Simulation summary

TaSi2 (space group P6222), Ta-site Ni at a (0001) planar stacking fault (SF), with a shift of 1/6[2-1-10] by DFT (r2SCAN) (remark: not checked against measurements; a lower structure may be missing) → segregation energy at the site closest to the fault plane (negative = bound) 0.372 eV, minimum segregation energy among sites near the fault, negative if attractive -0.186 eV, Δγ per 1% of sites (dilute random solution estimate) -0.1 mJ/m²
GaN (space group P63mc), Al_Ga at the inversion domain boundary with the IDB* structure on the (10-10) plane, charge 0 by HSE06 on r²SCAN geometries (remark: not checked against measurements) → segregation energy at the site closest to the fault plane (negative = bound) -0.038 eV, minimum segregation energy among sites near the fault, negative if attractive -0.054 eV
Ru (space group P63/mmc), Ga substituting for Ru at the (10-11) coherent twin boundary by DFT (r2SCAN) (remark: not checked against measurements) → segregation energy at the smaller site in the fault plane (negative = bound) -0.485 eV
Ni-terminated δ-Ni2Si(100) with B substituted for one Si atom 3.1 Å below the surface, axes b < a < c by RPBE on rescaled rev-vdW-DF2 geometries (remark: the same calculation in rev-vdW-DF2 missed its lab check on pure metals) → segregation energy ΔE_seg referenced to a like site 3.5 Å beneath the surface (negative values favour this site) 0.10 eV
Ag (space group Fm-3m), F interstitial at the (111) ISF by RPBE on rescaled r²SCAN geometries (VASP) (remark: not checked against measurements) → ΔE_seg, most favourable site in the fault, negative values favouring segregation -0.112 eV
GaSb (space group F-43m), C substituting for Ga at the (110) antiphase boundary, charge +1 by PBEsol on rescaled r²SCAN geometries (VASP) (remark: not checked against measurements; the reference site may not be converged) → segregation energy at the site closest to the fault plane (negative = bound) -0.503 eV
SiC (space group F-43m), Pb substituting for Si at an intrinsic stacking fault (ISF) on (111), charge 0 by r²SCAN (VASP) (remark: not checked against measurements) → segregation energy at the site closest to the fault plane (negative = bound) -0.022 eV, minimum segregation energy among sites near the fault, negative if attractive -0.045 eV, change in the fault energy per 1% of sites (of the Si sites, estimated for a dilute random solution) 1.9 mJ/m²
Pt (space group Fm-3m), Pt vacancy at an intrinsic stacking fault on the (111) plane by RPBE on r²SCAN geometries (remark: not checked against measurements) → segregation energy at the site closest to the fault plane (negative = bound) 0.075 eV, minimum segregation energy among sites near the fault, negative if attractive -0.035 eV
Si (space group P63/mmc), As on Si's site at the I3 (T2) stacking fault on (0001), charge +1 by HSE06 on r²SCAN geometries (VASP) (remark: not checked against measurements) → segregation energy at the site closest to the fault plane (negative = bound) -0.021 eV
Cu (space group Fm-3m), Mg on Cu's site at the coherent twin boundary on (111) by RPBE on r²SCAN geometries (remark: not checked against measurements) → segregation energy at the site closest to the fault plane (negative = bound) -0.025 eV
AlN (space group F-43m), C on N's site at the intrinsic stacking fault on (111), charge -1 by PBEsol on rescaled r²SCAN geometries (VASP) (remark: not checked against measurements; uncertain by about 0.02 eV from the potential step across the fault) → dopant segregation energy at the site closest to the fault plane, taken from the side of the polar fault with the lower dopant energy, negative values meaning segregation is favored 0.248 eV, minimum segregation energy over sites near the planar fault, for the side of the polar fault on which the defect has the lower energy, negative if bound to the fault 0.009 eV
Ir (space group Fm-3m), Ga substituting for Ir at the (111) coherent twin boundary by PBEsol on r²SCAN geometries (remark: not checked against measurements) → segregation energy at the site closest to the fault plane (negative = bound) -0.140 eV
Ge (space group Fd-3m), substitutional As on the Ge site at the (111) extrinsic stacking fault, charge 0, with its carrier, as in a heavily doped crystal by r²SCAN (VASP) (remark: not checked against measurements) → segregation energy at the site closest to the fault plane (negative = bound) -0.004 eV, minimum segregation energy among sites near the fault, negative if attractive -0.036 eV
RuAl (space group Pm-3m), Cr substituting for Al at the (110) antiphase boundary, with a shift of 1/2[1-11], after sliding sideways from the ideal structure by PBEsol on r²SCAN geometries (remark: not checked against measurements; the guest's magnetic state differs between sites; this method finds another magnetic state) → segregation energy at the site closest to the fault plane (negative = bound) -0.042 eV
Al3Sc (space group Pm-3m), Hf substituting for Al at the (111) superlattice intrinsic stacking fault (SISF), with a shift of 1/3[-1-12] by PBEsol on r²SCAN geometries (remark: not checked against measurements) → segregation energy at the site closest to the fault plane (negative = bound) -0.139 eV, minimum segregation energy among sites near the fault, negative if attractive -0.213 eV
W (space group Im-3m), Ti on W's site at the coherent twin boundary on (112) by RPBE on r²SCAN geometries (remark: not checked against measurements) → segregation energy at the site closest to the fault plane (negative = bound) 0.115 eV
Mo (space group Im-3m), Hf_Mo at the unstable stacking fault along the 1/2[1-11] slip path on (110) by DFT (r2SCAN) (remark: not checked against measurements) → segregation energy at the site closest to the fault plane (negative = bound) -0.192 eV, Δγ per 1% of sites (dilute random solution estimate) -1.8 mJ/m²
one Zn atom filling a single Si vacancy 2.1 Å beneath the Sc-terminated (010) facet of ScSi, axes c < a < b by BEEF-vdW on rescaled rev-vdW-DF2 geometries (remark: the same calculation in rev-vdW-DF2 missed its lab check on pure metals; run without spin, though it may be magnetic; reference state: run without spin, though it may be magnetic) → segregation energy ΔE_seg referenced to a like site 5.4 Å beneath the surface (negative values favour this site) -0.16 eV
Al (space group Fm-3m), Ti_Al at the unstable stacking fault along the 1/6[11-2] slip path on (111) by PBEsol on r²SCAN geometries (remark: not checked against measurements) → segregation energy at the site closest to the fault plane (negative = bound) 0.030 eV
InN (space group P63mc), Mg solute atom at an In lattice site near the I2 SF on (0001), charge -1 by PBEsol on r²SCAN geometries (remark: not checked against measurements) → dopant segregation energy at the site closest to the fault plane, taken from the side of the polar fault with the lower dopant energy, negative values meaning segregation is favored 0.109 eV, minimum segregation energy over sites near the planar fault, for the side of the polar fault on which the defect has the lower energy, negative if bound to the fault 0.025 eV
substitutional Br at the Si site 3.0 Å below the Co/Si-terminated CoSi(100) surface by rev-vdW-DF2 (remark: this method missed its lab check on pure metals) → segregation energy ΔE_seg referenced to a like site 4.4 Å beneath the surface (negative values favour this site) -0.38 eV
Au (space group Fm-3m), Sn substituting for Au at an intrinsic stacking fault (ISF) on (111) by r²SCAN (VASP) (remark: not checked against measurements) → segregation energy at the site closest to the fault plane (negative = bound) -0.085 eV
GaAs (space group F-43m), Fe substituting for Ga at an intrinsic stacking fault (ISF) on (111), charge 0 by r²SCAN (VASP) (remark: not checked against measurements) → segregation energy at the site closest to the fault plane (negative = bound) -0.032 eV, change in the fault energy per 1% of sites (of the Ga sites, estimated for a dilute random solution) -0.8 mJ/m²
Ni_Pd in Pd(100) (site depth 1.9 Å) by r²SCAN+rVV10 on rescaled rev-vdW-DF2 geometries (remark: the same calculation in rev-vdW-DF2 missed its lab check on pure metals; reference state: magnetic, but relaxed without spin) → segregation energy ΔE_seg referenced to a like site 3.9 Å beneath the surface (negative values favour this site) 0.05 eV
I in place of one Si atom 1.4 Å below the Si-terminated MnP-type RhSi(011) surface, axes b < a < c by BEEF-vdW on rescaled rev-vdW-DF2 geometries (remark: the same calculation in rev-vdW-DF2 missed its lab check on pure metals; metastable, as the impurity lies over 1 eV lower away from the site; reference state: a whole plane shifted sideways, so it may depend on the slab's size) → segregation energy ΔE_seg referenced to a like site 4.2 Å beneath the surface (negative values favour this site) -0.18 eV
Rh (space group Fm-3m), Zn substituting for Rh at an intrinsic stacking fault (ISF) on (111) by PBEsol on r²SCAN geometries (remark: not checked against measurements) → segregation energy at the site closest to the fault plane (negative = bound) -0.156 eV